Simulation summary

r2SCAN gives the (110) surface of Ge2SbTe4 (space group C2/m) (7.8 Å film) an E_surf of 0.19 J m-2.
r2SCAN predicts that a (100)-oriented AgBiSF₂ surface (space group Cmcm, #63) (7.6 Å slab) has an E_surf of 0.26 J m-2.
HSE06 predicts that a (010)-oriented FePd₆Au₅ surface (space group Cmmm, #65) (6.0 Å slab) (remark: doubtful: it includes the strain energy of another functional's geometry) has an E_surf of 1.20 J m-2.
HSE06 gives a (010)-oriented Cs₂BaCd₂O₄ surface (space group C2/m, #12) (4.0 Å slab) an E_surf of 0.30 J m-2.